| Compound | Symmetry | Functional | Result |
|---|---|---|---|
| Ba₂(C₂HO₄)₂(C₂O₄)·2H₂O | P2₁/c, monoclinic | r2SCAN+rVV10 | band gap pressure coefficient -48.8 meV/GPa; theoretical volume deformation potential of the band gap aV 1.54 eV; theoretical logarithmic volume derivative of the minimum direct bandgap 1.26 eV; K 31.6 GPa |
| C₈H₅NO₂ | P-1, triclinic | r2SCAN+rVV10 | modulus of elasticity in shear 6.0 GPa; Young modulus 16.0 GPa; Poisson's ratio 0.33; theoretical density 1.55 g cm⁻³; K 13.8 GPa; elastic anisotropy index Aᵁ 5.7 |
| AlPtSc | Pnma, orthorhombic | r2SCAN | average Sc Bader charge 1.63 e; average Pt Bader charge -3.34 e; average Al Bader charge 1.71 e |
| Ti₄HfS₈ | R-3m, rhombohedral | r2SCAN | fractional change in magnetic moment per fractional change in volume 7.58; K 75.3 GPa |